DFT results

a-HfO2 with an OH site density of 6.7 sites/nm², reaction Hf(NEtMe)4 → HfC12H32N4(H)* (in which the surface's O-H bond parts, with what it took from the surface in brackets; Hf(NEtMe)4 = tetrakis(ethylmethylamido)hafnium) at a full inhibitor layer of butanethiol (bound by BuSH + OH* → C4H9S* + H2O; 3.3 per nm²), less one molecule per cell,, 1.19 nm² cell, gas at 10 Pa by transition-state theory on r2SCAN+rVV10 (remark: not checked against measurements; from a constrained structure, not a true saddle; one patch of a glass that a learned potential made; the product can fall back, so it assumes a further step that takes 1 s; with estimated vibrations) -> log10 of the net rate per site in s⁻¹, ignoring competing reactions (150 °C) 0.4, log10 of the net rate per site in s⁻¹, ignoring competing reactions (250 °C) -3.2, log10 of the net rate per site in s⁻¹, ignoring competing reactions (350 °C) -5.6